Simulation summary

Formula  Symmetry  System  Functional  Remark  Result
ordered Hf0.5Zr0.5O2  Pc  C-Y pair (C(O)–Y(Hf)), polar orthorhombic phase, Hf and Zr in alternate (001) planes, charge +1, at a 3-fold site of O, C1 symmetry  HSE06 at r2SCAN's lattice  -  average distance between the defect C atom and 2 neighboring O atoms 1.482 Å
α-cristobalite SiO2(101) with a single-silanol density of 4.9 nm⁻²  -  band of the Si-O stretch of OH bonded to Si (2 modes per cell) at the reacting site after the step Ge-O-H* + Hf(NMe2)4 → Ge-O-Hf(NMe2)3* + HNMe2 (earlier: GeCl4 binds at O-H and loses Cl as HCl, then H2O replaces the grafted group's Cl with OH, releasing HCl (three times)), 1.6 nm² cell  r2SCAN+rVV10  such values missed their lab check in r2SCAN+rVV10; the product may have lower forms  ω_harm (intensity-weighted mean) 943 cm^-1; harmonic frequency with H replaced by D 934 cm^-1
pristine (110) facet of Nb  -  ordered monolayer of the phosphonic acid C12H27O3P (R-PO(OH)2 → RPO3H* + ½ H2, R = dodecyl), 3.72 molecules per nm², 2 per cell  optB88-vdW on rev-vdW-DF2 geometries  not checked against measurements  monolayer formation energy per molecule from the uncoated substrate and the vapor (negative values favorable) -4.58 eV
conversion of surface-bound N2O to surface-bound NO and one N adatom on Mo(110) with acac preadsorbed at an areal density of 2.3 nm⁻²  -  1.75 nm² cell, acac: acetylacetonate  RPBE//rev-vdW-DF2  not checked against measurements; the layer rearranges into a higher form than its reference, and a lower one may exist; an adsorbed state may be short-lived; it may split as it lands; the layer has a lower arrangement that the search missed  ΔE_rxn (species adsorbed separately) -1.79 eV
tetragonal SrTiO3  I4/mcm  Re on Ti's site, charge +2, spin 1/2, about C1 symmetry, nucleus: O with 1 Re at 1.95 Å, 1 Ti at 2.02 Å and 2 Sr at 2.72 to 2.74 Å, 1.95 Å from the atom with the most spin  PBEsol on HSE06 geometries  some of the distortion may be the host's own  ¹⁷O isotropic hyperfine coupling constant 0.64 MHz; axial component of the ¹⁷O hyperfine tensor, (A∥ − A_iso)/2 -8.28 MHz; ¹⁷O quadrupolar coupling constant CQ -2.35 MHz; atomic spin population (Voronoi partitioning) 0.062 electrons
wurtzite AlN  -  C-Si pair (C(N)–Si(Al)), charge 0, Cs symmetry  DFT (r2SCAN)  -  bond length r(Si–C) in the defect centre 1.780 Å; total spin moment m_spin 0 Bohr magnetons
vacant Al site close to the coherent, pseudomorphic Al0.5Ga0.5N/GaN(0001) interface  -  6.0 Å into the Al0.5Ga0.5N from interface 2, the N face, (000-1), of GaN against Al0.5Ga0.5N, at a site bonded to 4 N, Fermi level at the VBM of GaN, against fcc Al  HISS  one site in one model; the defect moves or rebonds away from this site; not converged with the cell's size; a hybrid's energy for a metal is a doubtful reference; not checked against measurements  defect formation energy in charge state +4 7.00 eV; defect formation energy in charge state +3 7.27 eV
amorphous oxide of In and Zn in the atomic ratio 1:5  -  O atom (neighbours Zn at 1.97 Å (which has 4 O), Zn at 2.01 Å (4 O), Zn at 2.01 Å (4 O), Zn at 2.10 Å (4 O); 2.02 Å from the defect) at an O vacancy (charge +2; the missing O was bonded to 4 Zn; nearest metals Zn at 1.9 Å, Zn at 2.0 Å, Zn at 2.1 Å, Zn at 2.9 Å and Zn at 3.3 Å)  DFT (r2SCAN)  not checked against measurements; a learned potential made the glass; without the cell's charged background, about 0.2 eV higher per unit of positive charge; with the core hole its sign may differ  initial-state contribution to the O 1s binding energy shift from the average over O atoms in the defect-free film 0.58 eV; O 1s binding energy shift in the initial-state approximation, relative to the same atom without the defect 0.45 eV